First-principles data

formula, symmetry, functional, result, lab value
TaSiTe, P4/nmm, r2SCAN+rVV10, density 8.88 g/cc; energy above the convex hull of competing phases 57 meV/atom; cohesive energy (E_coh) 5.65 eV/atom; total density of states (TDOS) at E_F 0.39 per eV per atom, -
CaPdPb, P6̄2m, r²SCAN, density 8.39 g/cc; energy above the convex hull of competing phases 7 meV/atom; cohesive energy (E_coh) 3.69 eV/atom; total density of states (TDOS) at E_F 0.44 per eV per atom, -
Sc₂B₂N, R3̄m, r²SCAN, density 3.94 g/cc; energy above the convex hull of competing phases 21 meV/atom; cohesive energy (E_coh) 6.44 eV/atom; total density of states (TDOS) at E_F 0.20 per eV per atom, -
TlBiSe₂, R3̄m, r²SCAN, density 7.86 g/cc; energy above the convex hull of competing phases -49 meV/atom; cohesive energy (E_coh) 2.86 eV/atom, -
CdHfN₂, R3̄m, r²SCAN, density 10.45 g/cc; energy above the convex hull of competing phases 141 meV/atom; cohesive energy (E_coh) 5.21 eV/atom, -
LiInS₂, Cmmm, r²SCAN, density 3.22 g/cc; energy above the convex hull of competing phases 35 meV/atom; cohesive energy (E_coh) 3.57 eV/atom, "LiInS2 (orthorhombic, Pna21): density 3.54 g/cm³"
Li₆TlPo, R3̄m, r²SCAN, density 4.86 g/cc; energy above the convex hull of competing phases 33 meV/atom; cohesive energy (E_coh) 2.20 eV/atom; total density of states (TDOS) at E_F 0.18 per eV per atom, -
Hg2AsF3, R-3m, r2SCAN+rVV10, density 6.54 g/cc; energy above the convex hull of competing phases 134 meV/atom; cohesive energy (E_coh) 2.60 eV/atom, -
RbGaO₂, Pbca, r²SCAN, density 4.80 g/cc; energy above the convex hull of competing phases -84 meV/atom; cohesive energy (E_coh) 4.33 eV/atom, -
Ca₂GeSbBr₅, P3m1, r2SCAN+rVV10, density 3.84 g/cc; cohesive energy (E_coh) 3.67 eV/atom, -
CsSrIrH₆, F4̄3m, r²SCAN, density 5.07 g/cc; cohesive energy (E_coh) 3.15 eV/atom, -
orthorhombic perovskite LaCrO₃, -, r2SCAN+U, density 6.73 g/cc; energy above the convex hull of competing phases -127 meV/atom, density 6.74 g/cm³ (perovskite)
Sm2ONBr, P3m1, r²SCAN, density 6.81 g/cc; energy above the convex hull of competing phases 5 meV/atom, -
RbLiSiF₆, P3m1, r²SCAN, density 2.65 g/cc; cohesive energy (E_coh) 4.68 eV/atom, -
1T-TaS2, P-3m1, r²SCAN, density 6.64 g/cc; energy above the convex hull of competing phases 23 meV/atom; cohesive energy (E_coh) 5.80 eV/atom; total density of states (TDOS) at E_F 0.51 per eV per atom, "density 7.1 g/cm³ (1s, pycnometry); TaS2 (phase not stated): cohesive energy 5.87 eV per atom"
Na₆SnSb, P6̄m2, GGA-PBEsol, density 2.64 g/cc; total density of states (TDOS) at E_F 0.49 per eV per atom, -
ScSiB, I4₁md, GGA-PBEsol, density 3.69 g/cc; total density of states (TDOS) at E_F 0.05 per eV per atom, -
LuRu₂Si₂, I4/mmm, r²SCAN, density 8.91 g/cc; energy above the convex hull of competing phases -129 meV/atom; total density of states (TDOS) at E_F 0.45 per eV per atom, -
Pd3ZnSb8, R-3, r²SCAN, density 7.96 g/cc; energy above the convex hull of competing phases 64 meV/atom; cohesive energy (E_coh) 3.06 eV/atom; total density of states (TDOS) at E_F 0.49 per eV per atom, -
CsPd₄SiP₂, P4/mmm, r²SCAN, density 6.62 g/cc; cohesive energy (E_coh) 4.10 eV/atom; total density of states (TDOS) at E_F 0.48 per eV per atom, -
KBr₂Cl, C2/m, r2SCAN+rVV10, density 2.87 g/cc; cohesive energy (E_coh) 2.42 eV/atom, -
KTlWO4, P-1, r2SCAN+rVV10, density 6.39 g/cc; energy above the convex hull of competing phases 1 meV/atom; cohesive energy (E_coh) 5.37 eV/atom, -
TlBiS₂, R3̄m, r2SCAN+rVV10, density 7.41 g/cc; energy above the convex hull of competing phases -23 meV/atom; cohesive energy (E_coh) 3.26 eV/atom, -
RbSrBi2O6, Fm-3m, GGA-PBE, density 7.11 g/cc; energy above the convex hull of competing phases 74 meV/atom; cohesive energy (E_coh) 4.03 eV/atom; total density of states (TDOS) at E_F 0.08 per eV per atom, -
LiBe₂BS₄, I4̄2m, r²SCAN, density 2.34 g/cc; energy above the convex hull of competing phases 25 meV/atom; cohesive energy (E_coh) 4.44 eV/atom, -
Sr3Sc2O5Te, P4/mmm, r2SCAN+rVV10, density 4.94 g/cc; energy above the convex hull of competing phases 13 meV/atom; cohesive energy (E_coh) 6.09 eV/atom, -
BiTe₂, P4/nmm, r2SCAN+rVV10, density 8.23 g/cc; energy above the convex hull of competing phases 147 meV/atom; cohesive energy (E_coh) 2.59 eV/atom; total density of states (TDOS) at E_F 0.55 per eV per atom, -
Rb2CaSnF6, Fm-3m, r2SCAN+rVV10, density 3.92 g/cc; cohesive energy (E_coh) 4.42 eV/atom, -
LiSi(HF2)F4, C2/c, r2SCAN+rVV10, density 2.39 g/cc; cohesive energy (E_coh) 4.56 eV/atom, -
Pb2Fe(CN)6, P-3, r2SCAN+rVV10, density 4.49 g/cc; energy above the convex hull of competing phases 206 meV/atom; cohesive energy (E_coh) 5.58 eV/atom, -
PtSi₂As₂, Cc, r²SCAN, density 7.06 g/cc; cohesive energy (E_coh) 4.52 eV/atom; total density of states (TDOS) at E_F 0.012 per eV per atom, -
CdZr(BO₃)₂, P312, r2SCAN+rVV10, density 4.85 g/cc; cohesive energy (E_coh) 6.42 eV/atom, -